Computed values

Task: estimate the r2SCAN meta-GGA result for tetragonal RhIrO4 (I41md).
Answer: energy of formation -0.97 eV per atom

Q: What does r2SCAN+rVV10 give for K3Pr2ErTe6 (C2/m)?
A: The energy of formation is -1.66 eV per atom.

Q: What does r2SCAN meta-GGA give for triclinic Rb6CrF12 (P-1)?
A: The energy of formation is -2.64 eV per atom.

Task: estimate the r2SCAN meta-GGA result for hexagonal CaCdPb (P-62m).
Answer: energy of formation -0.51 eV per atom

Task: estimate the r2SCAN meta-GGA result for orthorhombic CaRhSi2 (Cmcm).
Answer: energy of formation -0.78 eV per atom

Task: estimate the r2SCAN meta-GGA result for orthorhombic VCoRhPt (Pmmm).
Answer: energy of formation -0.40 eV per atom

Task: estimate the r2SCAN meta-GGA result for HfTi2Pt9 (P4/mmm).
Answer: energy of formation -0.99 eV per atom

Task: estimate the r2SCAN meta-GGA result for hexagonal Ti4AlGeC2 (P-6m2).
Answer: energy of formation -0.84 eV per atom

Task: estimate the r2SCAN meta-GGA result for orthorhombic Fe13Co3 (Amm2).
Answer: energy of formation -0.09 eV per atom

Task: estimate the r2SCAN meta-GGA result for tetragonal RuIrPdPt (P4mm).
Answer: energy of formation -0.03 eV per atom

Task: estimate the r2SCAN+U result for tetragonal MnF4 (I41md).
Answer: energy of formation -2.43 eV per atom
Experiment gives MnF4 (phase not stated) a formation enthalpy of -1108 kJ/mol (298 K).

Q: What does r2SCAN meta-GGA give for orthorhombic ThBrF3 (Pnma)?
A: The energy of formation is -3.83 eV per atom.

Task: estimate the r2SCAN+U+rVV10 result for rhombohedral PbMn3I8 (R-3m).
Answer: energy of formation -0.80 eV per atom

Q: What does r2SCAN meta-GGA give for Mn3Al9Si (P63/mmc)?
A: The energy of formation is -0.23 eV per atom.

Q: What does r2SCAN meta-GGA give for trigonal RaSr2MgSi2O8 (P-3m1)?
A: The energy of formation is -3.24 eV per atom.

Q: What does r2SCAN+rVV10 give for rhombohedral KErSe2 (R-3m)?
A: The energy of formation is -2.05 eV per atom.